Relaxed structures from a DFT study of Ta at the coincidence interface of Ru(0001) with N-terminated wurtzite AlN(000-1)

They can include metastable forms and reference structures, such as a clean host or a free molecule. Learned potentials proposed many of the starting structures, and made any amorphous part.

A slab (Al36N36Ru83Ta, net moment 0.6 μB), relaxed in r2SCAN with the first 30 atoms held:
156
Lattice="8.1129 4.684 0 -8.1129 4.684 0 0 0 36.14" pbc="T T F"
N 0.907 1.561 13.848
N -1.787 3.129 13.848
N 3.621 3.129 13.848
N -4.502 4.696 13.848
N 0.906 4.696 13.848
N 6.315 4.696 13.848
N -1.798 6.245 13.848
N 3.611 6.245 13.848
N 0.917 7.813 13.848
Al -2.706 1.585 14.47
Al 2.703 1.585 14.47
Al -5.38 3.128 14.47
Al 0.029 3.128 14.47
Al -2.706 4.672 14.47
Al 2.702 4.672 14.47
Al -0.001 6.269 14.47
Al -2.675 7.812 14.47
Al -0.002 9.356 14.47
Ru -3.597 3.128 16.94
Ru 1.811 3.128 16.94
Ru -0.893 7.812 16.94
Ru 0.455 0.797 16.967
Ru -0.9 3.12 16.967
Ru 4.509 3.12 16.967
Ru -4.939 5.469 16.967
Ru -2.249 5.481 16.967
Ru 0.47 5.468 16.967
Ru 3.16 5.481 16.967
Ru 5.879 5.468 16.967
Ru 1.804 7.804 16.967
Ta 1.811 3.128 5.37
N 2.635 1.702 6.324
N 0.165 3.128 6.324
N 2.635 4.555 6.324
N -2.687 1.552 6.549
N -5.417 3.128 6.549
N -2.687 4.704 6.548
N 0.001 6.265 6.538
N -2.68 7.812 6.537
N 0.001 9.36 6.537
Al -1.845 3.129 6.908
Al -4.473 4.646 6.908
Al 6.334 4.664 6.914
Al -1.78 6.276 6.914
Al 3.639 6.294 6.908
Al 0.88 7.812 6.914
Al 0.822 1.415 7.131
Al 3.79 3.128 7.131
Al 0.822 4.841 7.131
N -1.752 3.128 8.861
N -4.52 4.726 8.861
N 6.319 4.69 8.937
N 3.594 6.215 8.861
N -1.794 6.251 8.937
N 0.91 7.812 8.937
N 0.92 1.585 8.962
N 3.594 3.128 8.962
N 0.92 4.672 8.962
Al -2.692 1.562 9.392
Al -5.406 3.129 9.392
Al -2.692 4.695 9.391
Al -0.001 3.128 9.511
Al 2.718 4.698 9.511
Al -5.395 6.243 9.511
Al -0.006 6.277 9.453
Al -2.666 7.812 9.453
Al -0.006 9.348 9.453
N -2.702 1.578 11.349
N -5.388 3.129 11.349
N -2.702 4.679 11.349
N 0.009 0.007 11.384
N 2.713 1.566 11.402
N 0.008 3.128 11.402
N 5.416 3.129 11.384
N 2.713 4.691 11.402
N 0.009 6.25 11.384
Al 0.905 1.558 11.94
Al -1.805 3.129 11.923
Al 3.625 3.129 11.94
Al -4.493 4.681 11.923
Al 0.904 4.699 11.94
Al 6.313 4.699 11.91
Al -1.8 6.242 11.91
Al 3.62 6.26 11.923
Al 0.921 7.813 11.91
Ru -0.892 1.567 19.046
Ru 1.835 1.573 19.038
Ru -4.957 3.887 19.043
Ru -2.26 3.928 19.044
Ru 0.454 3.887 19.039
Ru 3.147 3.927 19.038
Ru 5.861 3.888 19.044
Ru -3.596 6.251 19.046
Ru -0.87 6.255 19.043
Ru 1.812 6.251 19.046
Ru 4.54 6.255 19.043
Ru 0.445 8.611 19.043
Ru 0.466 0.795 21.159
Ru -3.597 3.129 21.159
Ru -0.9 3.129 21.158
Ru 1.812 3.129 21.175
Ru 4.506 3.13 21.159
Ru -4.946 5.463 21.159
Ru -2.24 5.479 21.164
Ru 0.464 5.462 21.159
Ru 3.169 5.477 21.159
Ru 5.873 5.463 21.164
Ru -0.892 7.812 21.159
Ru 1.803 7.812 21.163
Ru -0.892 1.567 23.319
Ru 1.813 1.567 23.305
Ru -4.949 3.906 23.304
Ru -2.249 3.909 23.304
Ru 0.457 3.908 23.305
Ru 3.162 3.91 23.305
Ru 5.869 3.907 23.305
Ru 1.811 6.249 23.32
Ru -3.598 6.252 23.32
Ru -0.892 6.253 23.305
Ru 4.518 6.253 23.305
Ru 0.456 8.593 23.304
Ru 0.47 0.789 25.444
Ru -3.597 3.129 25.438
Ru -0.883 3.136 25.444
Ru 4.508 3.136 25.445
Ru -4.961 5.475 25.443
Ru 0.456 5.46 25.444
Ru 3.166 5.457 25.444
Ru 5.87 5.473 25.45
Ru -0.893 7.813 25.437
Ru 1.812 3.129 25.45
Ru -2.247 5.47 25.45
Ru 1.812 7.811 25.45
Ru -0.875 1.577 27.57
Ru 1.815 1.61 27.588
Ru -4.946 3.9 27.574
Ru -2.252 3.915 27.574
Ru 0.498 3.89 27.587
Ru 3.128 3.889 27.589
Ru 5.882 3.915 27.574
Ru 1.814 6.236 27.569
Ru -3.609 6.261 27.569
Ru -0.898 6.259 27.574
Ru 4.528 6.26 27.574
Ru 0.46 8.584 27.574
Ru 0.461 0.745 29.601
Ru -3.595 3.13 29.612
Ru -0.928 3.15 29.601
Ru 4.555 3.151 29.601
Ru -4.947 5.432 29.601
Ru -2.253 5.478 29.621
Ru 0.427 5.491 29.601
Ru 3.203 5.493 29.602
Ru 5.882 5.479 29.622
Ru -0.89 7.814 29.612
Ru 1.814 7.801 29.621

A slab (Al36N36Ru83Ta, net moment 5.8 μB), relaxed in r2SCAN with the first 30 atoms held:
156
Lattice="8.1129 4.684 0 -8.1129 4.684 0 0 0 36.14" pbc="T T F"
N 0.907 1.561 13.848
N -1.787 3.129 13.848
N 3.621 3.129 13.848
N -4.502 4.696 13.848
N 0.906 4.696 13.848
N 6.315 4.696 13.848
N -1.798 6.245 13.848
N 3.611 6.245 13.848
N 0.917 7.813 13.848
Al -2.706 1.585 14.47
Al 2.703 1.585 14.47
Al -5.38 3.128 14.47
Al 0.029 3.128 14.47
Al -2.706 4.672 14.47
Al 2.702 4.672 14.47
Al -0.001 6.269 14.47
Al -2.675 7.812 14.47
Al -0.002 9.356 14.47
Ru -3.597 3.128 16.94
Ru 1.811 3.128 16.94
Ru -0.893 7.812 16.94
Ru 0.455 0.797 16.967
Ru -0.9 3.12 16.967
Ru 4.509 3.12 16.967
Ru -4.939 5.469 16.967
Ru -2.249 5.481 16.967
Ru 0.47 5.468 16.967
Ru 3.16 5.481 16.967
Ru 5.879 5.468 16.967
Ru 1.804 7.804 16.967
N 0.009 0.005 6.501
N -2.696 4.689 6.501
N 2.713 4.689 6.502
N -2.696 1.567 6.647
N 2.713 1.567 6.647
N -5.4 3.128 6.647
N 0.009 3.128 6.647
N 5.417 3.128 6.647
N 0.009 6.251 6.647
Al 0.874 1.504 6.973
Al -1.83 3.191 6.974
Al 3.579 3.191 6.973
Al -4.426 4.69 6.974
Al 0.982 4.69 6.973
Al 6.391 4.69 6.973
Al -1.83 6.188 6.973
Al 3.578 6.188 6.974
Al 0.874 7.875 6.974
N 0.917 1.579 8.921
N -1.787 3.116 8.921
N 3.622 3.116 8.921
N -4.512 4.69 8.921
N 0.896 4.69 8.921
N 6.305 4.69 8.921
N -1.787 6.263 8.921
N 3.621 6.263 8.921
N 0.917 7.801 8.921
Al 0.008 0.005 9.43
Al -2.696 4.689 9.43
Al 2.713 4.689 9.429
Al -2.696 1.568 9.467
Al 2.713 1.568 9.467
Al -5.399 3.128 9.467
Al 0.009 3.128 9.467
Al 5.418 3.128 9.466
Al 0.008 6.252 9.467
N 0.008 0.004 11.364
N -2.697 1.569 11.383
N 2.712 1.569 11.383
N -5.398 3.128 11.383
N 0.011 3.128 11.383
N 5.419 3.128 11.383
N -2.697 4.688 11.364
N 2.712 4.688 11.364
N 0.008 6.253 11.383
Al 0.907 1.562 11.928
Al -1.792 3.131 11.928
Al 3.617 3.131 11.928
Al -4.498 4.693 11.928
Al 0.911 4.693 11.928
Al 6.319 4.693 11.928
Al -1.797 6.246 11.928
Al 3.612 6.246 11.928
Al 0.912 7.815 11.928
Ru 1.835 1.572 19.041
Ru -4.956 3.887 19.042
Ru -2.26 3.927 19.042
Ru 0.452 3.887 19.042
Ru 3.149 3.928 19.042
Ru 5.861 3.887 19.042
Ru -3.596 6.251 19.047
Ru -0.869 6.256 19.042
Ru 1.812 6.251 19.047
Ru 4.54 6.256 19.041
Ru 0.444 8.612 19.042
Ru -0.892 1.567 19.05
Ru 0.465 0.794 21.166
Ru -3.595 3.128 21.168
Ru -0.902 3.129 21.166
Ru 1.811 3.128 21.168
Ru 4.506 3.128 21.159
Ru -4.945 5.462 21.16
Ru -2.239 5.479 21.16
Ru 0.463 5.464 21.16
Ru 3.168 5.477 21.16
Ru 5.871 5.463 21.166
Ru -0.892 7.814 21.168
Ru 1.803 7.812 21.159
Ru -0.894 1.566 23.332
Ru 1.819 1.572 23.302
Ru -4.951 3.907 23.309
Ru -2.254 3.914 23.301
Ru 0.465 3.91 23.301
Ru 3.163 3.91 23.309
Ru 5.867 3.898 23.301
Ru 1.811 6.25 23.309
Ru -3.598 6.25 23.308
Ru -0.893 6.251 23.31
Ru 4.509 6.256 23.301
Ru 0.457 8.585 23.301
Ru 0.476 0.776 25.425
Ru -0.891 3.147 25.425
Ru 5.851 5.462 25.424
Ru -3.593 3.127 25.451
Ru 1.809 3.127 25.452
Ru 4.517 3.13 25.452
Ru -4.951 5.47 25.452
Ru -2.244 5.469 25.452
Ru 0.457 5.471 25.451
Ru 3.164 5.468 25.452
Ru -0.892 7.817 25.452
Ru 1.814 7.814 25.452
Ta -0.891 1.568 27.64
Ru 1.835 1.578 27.598
Ru -4.946 3.91 27.59
Ru -2.261 3.924 27.599
Ru 0.481 3.924 27.598
Ru 3.166 3.911 27.591
Ru 5.868 3.887 27.597
Ru -3.595 6.252 27.597
Ru -0.89 6.253 27.59
Ru 1.814 6.253 27.596
Ru 4.497 6.262 27.598
Ru 0.464 8.571 27.599
Ru -3.596 3.131 29.641
Ru 1.815 3.131 29.64
Ru 4.515 3.127 29.64
Ru -4.941 5.47 29.639
Ru -2.241 5.477 29.64
Ru 0.463 5.478 29.639
Ru 3.162 5.471 29.64
Ru -0.89 7.813 29.641
Ru 1.818 7.812 29.639
Ru 0.493 0.771 29.682
Ru -0.891 3.165 29.682
Ru 5.841 5.455 29.681
